Simulation summary

Crystal	Space group	Case	Theory	Remark	Result
Ag2CuSnS4	I-4	neutral O interstitial, 32-atom cell, from the pure elements	MACE-MPA-0 (machine-learned potential)	-	E_f -0.73 eV
WMo	-	(100) film, about 8 Å thick, with Ru for the outermost Mo	PBEsol	-	workfunction 4.27 eV
ordered Mg0.25Cd0.5Zn0.25O	Cm, No. 8	neutral vacancy on the Zn sublattice (V_Zn) (site 1 of 2), 32-atom host supercell, chemical potentials taken from the elemental phases	PBEsol	-	E_f 5.64 eV
Ge2SiTa	P-4m2, No. 115	-	vdW-DF	-	near-Fermi-level density of states (DOS, window half-width ≈ 0.4 eV) 0.759 states/eV per atom
ordered InP0.75Sb0.25	R3m, No. 160	neutral vacancy on the Sb sublattice (V_Sb), 32-atom host supercell, chemical potentials taken from the elemental phases	optB88-vdW	doubtful: it includes the strain energy of another functional's geometry	E_f 0.97 eV
P2Ru2Sc	I4/mmm, No. 139	neutral interstitial Ar atom (Ar_i), 25-atom host supercell, chemical potentials taken from the elemental phases	r2SCAN+SOC	doubtful: it includes the strain energy of another functional's geometry	E_f 9.09 eV
KMgSiTe4Tl	I222, No. 23	substitutional Ag on the Mg site (Ag_Mg), sublattice concentration 1/4	LDA	doubtful	M_tot per cell 0.053 Bohr magnetons; largest local spin magnetic moment μ_spin 0.008 Bohr magnetons
Mo2Si3Ge	Amm2	(010) surface, 6.8 Å film	MACE-MPA-0 (machine-learned potential)	-	surface formation energy 1.87 J/m^2
ScVF6	Fm-3m	neutral V-on-Sc antisite, 32-atom cell, from the pure elements	PBEsol	-	E_f 4.48 eV
Al4Ca2PdPt3	P-4m2, No. 115	substitutional Au on the Pt site (Au_Pt) (4-fold site), sublattice concentration 1/12	r2SCAN	-	substitution energy E_sub 1.11 eV
D022 Al3Ta	I4/mmm, No. 139	substitutional Li on the Ta site (Li_Ta), sublattice concentration 1/9	HSE06	-	substitution energy E_sub 1.55 eV
B2 AlRh	-	-	MACE-MPA-0 (machine-learned potential)	-	arithmetic mean of the Voigt and Reuss shear moduli 103.8 GPa; VRH-averaged elastic modulus E 266.2 GPa; C11 318.8 GPa; C12 146.2 GPa; C44 117.4 GPa; νH 0.282
In3Ni2	P-3m1, No. 164	substitutional Sc on the Ni site (Sc_Ni), x_Sc = 8.33%	WC	-	near-Fermi-level density of states (DOS, window half-width ≈ 0.4 eV) 0.392 states/eV per atom
Au2Ge2Sr(110) slab	P4/nmm, No. 129	film thickness 6.7 Å	HSE06	doubtful: it includes the strain energy of another functional's geometry	surface formation energy 0.83 J/m^2
Ba2ZnNAs	P21/m	Al substituting for Zn, 1 in 8	HSE06	doubtful	M_tot per cell 1 Bohr magnetons
Al7As4P3	R3m, No. 160	neutral Al on the As site (Al_As) (site 2 of 4), 56-atom host supercell, chemical potentials taken from the elemental phases	r2SCAN	doubtful	E_f 3.89 eV